crystal  case  theory  remark  distance of the molecule's fluorine atom from the attacked silicon atom [angstrom]
amorphous SiC:H dielectric whose H atomic fraction is 42% (represented by Si40C44H60)  reaction Si-CH3 + HF → Si-F + CH4 of one molecule with one Si-CH3 bond, at one 1.86 Å bond picked as typical, with the attacked Si bonded to 4 C, and the leaving C to 3 H and 1 Si at angles of 107°, 113° and 114° to the bond, in the product  r²SCAN+rVV10  the glass is a bond-switching model  1.62
Si-rich a-SiN:H with 13 at.% H (Si52N56H16 model)  reaction Si-H + HF → Si-F + H2 of one molecule with one Si-H bond, at one 1.47 Å bond picked for a low transition state, with the attacked Si bonded to 1 H and 3 N, and the leaving H to 1 Si, in the product  r²SCAN+rVV10  the glass is a bond-switching model  1.59
a-Si:H with 10 at.% H (H12Si108 model)  reaction Si-H + HF → Si-F + H2 of one molecule with one Si-H bond, at one 1.5 Å bond picked as typical, with the attacked Si bonded to H at 1.50, Si at 2.35, Si at 2.36 and Si at 2.36 Å, and the leaving H to 1 Si, in the product  r²SCAN+rVV10  a learned potential made the glass  1.63
carbon-doped oxide (SiCOH) with two CH3 for every three Si (amorphous Si27C18O45H54 model)  reaction Si-CH3 + HF → Si-F + CH4 of one molecule with one Si-CH3 bond, final state, single site selected for low ETS, initially d(Si–C) = 1.83 Å, attacked Si bonded to 3 O + 1 C, leaving C to 3 H + 1 Si at θ = 110°, 111°, 113° from this bond  r²SCAN+rVV10  the glass is a bond-switching model  1.58
fluorosilicate glass (SiOF) with 7 atomic percent fluorine (model composition Si36F8O68)  reaction Si-F + HF → Si-F + HF of one molecule with one Si-F bond, at one 1.58 Å bond picked for a low transition state, with the attacked Si bonded to F at 1.58, O at 1.60, O at 1.61 and O at 1.61 Å, and the leaving F to Si at 1.58 Å, the 2nd of 2 such, in the product  r²SCAN+rVV10  the glass is a bond-switching model  1.58
hydrogenated amorphous silicon carbonitride (SiCN:H) with 39% H (modelled as Si36N22C28H54)  reaction Si-H + HF → Si-F + H2 of one molecule with one Si-H bond, at one 1.49 Å bond picked as typical, with the attacked Si bonded to 1 H and 3 C, and the leaving H to 1 Si, in the product  r²SCAN+rVV10  the glass is a bond-switching model  1.62